Simulation summary

We ran r2SCAN+rVV10 on the Zn2CdTe3 (010) surface (space group Cc, no. 9) and found that its γ_surf is 0.41 J m⁻².
When the GaCo5Mn4 (100) surface (space group P4/mmm, no. 123) is calculated with DFT-r2SCAN, the γ_surf is 2.19 J m⁻².